Calculated properties

Compound  Case  Theory  Remark  Result
diamond cubic elemental silicon  complex formed by carbon at a substitutional site and sulfur at a substitutional site (C_{Si}–S_{Si}), charge +1, spin 1/2, about C3v symmetry, nucleus: S with 3 Si at 2.30 to 2.31 Å, part of the defect, 3.21 Å from the atom with the most spin  r2SCAN on HSE06 geometries  sensitive to the k-mesh  ³³S NQCC 23.3 MHz; N↑ − N↓ in the atom's Voronoi cell 0.018 electrons
α-quartz silicon(IV) oxide  sulfur atom occupying an oxygen lattice site (S_{O}), charge +1, spin 1/2, about C1 symmetry, nucleus: S with 2 Si at 2.17 to 2.18 Å, part of the defect and with the most spin  hybrid DFT (HSE06)  -  ³³S NQCC -33.7 MHz; quadrupolar asymmetry parameter ηQ 0.55; N↑ − N↓ in the atom's Voronoi cell 0.834 electrons; site-projected net spin of s character (PAW sphere) 0.018 electrons; Np↑ − Np↓ in the atom's PAW sphere 0.515 electrons; Nd↑ − Nd↓ in the atom's PAW sphere 0.001 electrons
beta-trisilicon tetranitride  sulfur atom occupying a nitrogen lattice site (S_{N}), charge -2, spin 1/2, on the N site with 3 Si at a mean 1.74 Å, about C1 symmetry, nucleus: S with 2 Si at 2.21 to 2.22 Å, part of the defect, 2.21 Å from the atom with the most spin  DD-PBE0 on HSE06 geometries  this charge is never the stable one  ³³S NQCC 13.8 MHz; N↑ − N↓ in the atom's Voronoi cell 0.137 electrons